Calculated properties

With GGA-PBEsol, we obtain for ScCr2Ga4 (I4/mmm) a bulk modulus of 144 GPa.